| Formula | Symmetry | Functional | Result |
|---|---|---|---|
| cubic ordered Mg0.75Zn0.25Se | P-43m, cubic | r2SCAN | temperature derivative of the energy gap at 300 K -0.76 meV/K; band gap ZPR -151 meV; band gap renormalization at 300 K -305 meV; temperature-induced bandgap shift from 0 K to 300 K -154 meV; ⟨ε_∞⟩ 4.70 |
| monoclinic MnP4 | Cc, monoclinic | r2SCAN | temperature derivative of the energy gap at 300 K -0.32 meV/K; band gap ZPR -102 meV; band gap renormalization at 300 K -152 meV; temperature-induced bandgap shift from 0 K to 300 K -50 meV; ⟨ε_∞⟩ 16.90 |
| orthorhombic Mg3V2O8 | Cmce, orthorhombic | r2SCAN | temperature derivative of the energy gap at 300 K -0.80 meV/K; band gap ZPR -843 meV; band gap renormalization at 300 K -954 meV; temperature-induced bandgap shift from 0 K to 300 K -111 meV; ⟨ε_∞⟩ 3.60 |
| majindeite (Mg2Mo3O8) | - | r2SCAN | explicit (electron-phonon) part of the temperature derivative of the energy gap at 300 K -0.66 meV/K; constant-volume zero-point band-gap renormalisation -869 meV; electron-phonon renormalization of the band gap at 300 K (fixed lattice) -963 meV |
| rhombohedral BiAlO3 | R3c | r2SCAN | explicit (electron-phonon) part of the temperature derivative of the energy gap at 300 K -0.67 meV/K; constant-volume zero-point band-gap renormalisation -388 meV; electron-phonon renormalization of the band gap at 300 K (fixed lattice) -507 meV |
| orthorhombic Sr3SiO | Pnma, orthorhombic | r2SCAN | dE_g/dT due to thermal expansion at 300 K 0.08 meV/K; zero-point lattice expansion (ZPLE) contribution to the band gap ZPR 12 meV; thermal expansion (TE) correction to the static-lattice bandgap at 300 K 33 meV |
| tetragonal AgMg2InTe4 | I-42m, tetragonal | r2SCAN | explicit (electron-phonon) part of the temperature derivative of the energy gap at 300 K -0.51 meV/K; constant-volume zero-point band-gap renormalisation -56 meV; electron-phonon renormalization of the band gap at 300 K (fixed lattice) -179 meV |
| trechmannite AgAsS2 | - | r2SCAN | temperature derivative of the energy gap at 300 K -0.61 meV/K; band gap ZPR -148 meV; band gap renormalization at 300 K -272 meV; temperature-induced bandgap shift from 0 K to 300 K -124 meV; ⟨ε_∞⟩ 7.70 |
| hexagonal RbNbTe2 | P-6m2, hexagonal | r2SCAN | explicit (electron-phonon) part of the temperature derivative of the energy gap at 300 K -0.26 meV/K; constant-volume zero-point band-gap renormalisation -33 meV; electron-phonon renormalization of the band gap at 300 K (fixed lattice) -91 meV |
| rhombohedral ordered Mg0.5Cd0.5Te | R3m, rhombohedral | r2SCAN | explicit (electron-phonon) part of the temperature derivative of the energy gap at 300 K -0.54 meV/K; constant-volume zero-point band-gap renormalisation -58 meV; electron-phonon renormalization of the band gap at 300 K (fixed lattice) -193 meV |
| monoclinic BeAs2 | C2/c, monoclinic | r2SCAN | temperature derivative of the energy gap at 300 K -0.23 meV/K; band gap ZPR -61 meV; band gap renormalization at 300 K -103 meV; temperature-induced bandgap shift from 0 K to 300 K -42 meV; ⟨ε_∞⟩ 11.60 |
| cubic Mg6GeO8 | Fm-3m, cubic | r2SCAN | explicit (electron-phonon) part of the temperature derivative of the energy gap at 300 K -0.63 meV/K; constant-volume zero-point band-gap renormalisation -635 meV; electron-phonon renormalization of the band gap at 300 K (fixed lattice) -711 meV |